Simulation summary

[ωB97M-V//r2SCAN+rVV10] HI adsorbed on hydroxylated monoclinic ZrO2(-111), with 4.5 bridging OH per nm², coverage 0.75 per nm², reacted: split into I (on Zr) and H (on O), 1 I-H bond opened (remark: not checked against measurements; other products may be lower): reactive adsorption energy from the gas (negative if exothermic) = -1.92 eV
[rev-vdW-DF2] Cp adsorbed on Ni/Si-terminated NiSi(111) (remark: this method missed its lab check): formation energy (against CH4(g) and H2(g)) = 4.28 eV
[r2SCAN meta-GGA] non-crystalline Ga2O3, O atom (bonded to 3 Ga; 3.26 Å from the defect) at interstitial H (charge -1; as H on metal; nearest metals Ga at 1.5 Å, Ga at 3.0 Å, Ga at 3.1 Å, Ga at 3.1 Å and Ga at 3.2 Å) (remark: not checked against measurements; a learned potential made the glass; usually not the lowest form at this charge; without the cell's charged background, about 0.2 eV higher per unit of positive charge; with the core hole its sign may differ): initial-state O 1s binding-energy shift (relative to its element's mean in the defect-free film) = 0.14 eV, initial-state O 1s binding-energy shift (relative to the same atom without the defect) = -0.09 eV
[LAK on r2SCAN geometries] amorphous phase of InGaZnO4 (270 K/ps quench), O atom (bonded to 1 In, 1 Ga and 2 Zn; 2.91 Å from the defect) at an O vacancy (charge 0; the missing O was bonded to 1 In, 1 Ga and 2 Zn; nearest metals Ga at 1.5 Å, Zn at 1.8 Å, In at 2.3 Å, Zn at 2.6 Å and Ga at 3.4 Å) (remark: such values missed their lab check; a learned potential made the glass; the structure isn't a minimum in HSE06; includes a lasting rearrangement of the glass; the sign means little, as η is near 1): quadrupole coupling C_Q of ¹⁷O = 2.19 MHz
[r2SCAN+rVV10] monolayer of GeSe isostructural with SnS, at +2% biaxial strain, relaxed from a polar start (remark: not checked against measurements): lattice constant along the armchair axis = 4.708 Å, lattice constant along the zigzag axis = 3.848 Å, thickness between its outer atomic planes = 2.59 Å, polar displacement of the metals along the armchair axis = 0.636 Å, in-plane 2D polarization = 483 pC/m, effective charge of a metal atom over its polar displacement = 4.3 e
[r2SCAN+rVV10 on rescaled rev-vdW-DF2 geometries] substitutional Al at a site 0.3 Å below the Ru(10-11) surface (remark: the same calculation in rev-vdW-DF2 missed its lab check on pure metals): substitution energy (Al taken from solid Al, Ru returned to solid Ru) = -1.66 eV, segregation energy (from the like site 4.4 Å deep, negative if this site is favored) = -0.95 eV
[PBE0-D3(BJ)/SMD//B3LYP-D4] Si–Si bond-breaking reaction of NH4⁺/F⁻ with Si(SiH3)2(OH)-SiH3, a cluster model for silicon, in water, 3 further explicit waters, etchant at 1 mol/L, its parts already together, associative path (remark: this method missed its lab check): Gibbs energy barrier at 25 °C (largest rise from the reactants or any minimum reached first) = 69.9 kJ/mol, log10 of the Eyring rate per bond in s⁻¹ (25 °C, 1 mol/L of preassociated etchant) = 0.5
[r2SCAN+rVV10] anatase TiO2 (001) (bulk I41/amd, free-standing slab, 6 cation layers), 2×2 cell, with 3 NH3 taken up on each face per 57 Å² cell (remark: not checked against measurements; sensitive to the arrangement of H): mean bond length of NH2 bound to 1 cation (at the face with the lower vacuum level) = 1.99 Å, mean Bader charge of NH2 bound to 1 cation (at the face with the lower vacuum level) = -0.55 e, mean bond length of NH3 bound to 1 cation (at the face with the lower vacuum level) = 2.26 Å, mean Bader charge of NH3 bound to 1 cation (at the face with the lower vacuum level) = 0.06 e, mean bond length of O bound to 2 cations (at the face with the lower vacuum level) = 1.90 Å, mean Bader charge of O bound to 2 cations (at the face with the lower vacuum level) = -1.12 e
[r2SCAN+rVV10] otherwise clean Si(001)-2×1 with in-plane strain ε∥ = +3.0%, reaction SiH2* → SiH* + H* (decomposition of an adsorbed fragment; the group's H moves to a surface Si atom that is bonded to its site) bridging neighbouring atoms of two dimers in one row (Si and Si), 2.51 nm² cell (remark: a bare dimer is flat rather than buckled in some state; a state with two lone dangling bonds may have a lower, spin-polarized form; on this stretched face a flat dimer may be lower; the reference surface isn't in its lowest form): length of the new H-Si bond in the product = 1.49 Å
[r2SCAN meta-GGA] cubic BN in F-43m, no. 216, Al_B defect: Bader charge of the Al atom (defect charge 0) = 2.51 e
[transition-state theory on r2SCAN+rVV10] bare Mo(110), MoCl5 adsorbed on a full inhibitor layer of thiophene (bound by thiophene → C4H4S*; 2.6 per nm²), 1.54 nm² cell, gas at 10 Pa (remark: not checked against measurements; with estimated vibrations): log10 of the equilibrium fractional coverage by the intact molecule, ignoring reactions (400 °C) = 0.0
[DFT-LDA] rock salt GaN with Ca on 8.33% of the cation sites and Ti on 8.33% of the cation sites, stress-free, one quasi-random Ga40Ca4Ti4N48 cell (remark: the same calculation in r2SCAN+rVV10 missed its lab check): energy relative to the wurtzite phase = 583.2 meV per formula unit
[binary-encounter-Bethe (BEB) theory on Hartree-Fock orbitals with an ωB97M-V threshold] gaseous RuH(PF3)3, name: hydridotris(trifluorophosphine)ruthenium (remark: not checked against measurements; Hartree-Fock's electronic state may differ from DFT's): total electron-impact ionization cross section at 70 eV = 18.2 Å², total electron-impact ionization cross section at 100 eV = 19.4 Å², total electron-impact ionization cross section at 200 eV = 17.6 Å², total electron-impact ionization cross section at 500 eV = 11.5 Å², total electron-impact ionization cross section at 1000 eV = 7.33 Å²
[r2SCAN meta-GGA] interstitial H in amorphous In-Ga-Zn oxide (In:Ga:Zn = 3:1:2), 168-atom sample no. 1, Fermi level at the conduction band minimum, against ½H2 (remark: a learned potential made the glass; the activation energy is too high, to judge by measurements): lowest formation energy plus long-range migration barrier (charge +1) = -0.43 eV
[rev-vdW-DF2//r2SCAN+rVV10] OH-terminated amorphous SiO2 (4.1 OH nm⁻²), reaction O-H* + WF6 → O-WF5* + HF, 1.45 nm² cell (remark: not checked against measurements; one patch of a glass that a learned potential made; the slab has a lower form): reaction energy (from the separated reactants to the adsorbed products) = 0.17 eV, reaction energy (from the separated reactants to the separated products) = 0.19 eV, desorption energy of the gaseous product = 0.02 eV
[ωB97M-V//ωB97X-D3(BJ)] gas-phase dissociative electron attachment e⁻ + SnH2Et → SnHEt⁻ + H (remark: not checked against measurements): thermochemical threshold energy at 0 K = 1.07 eV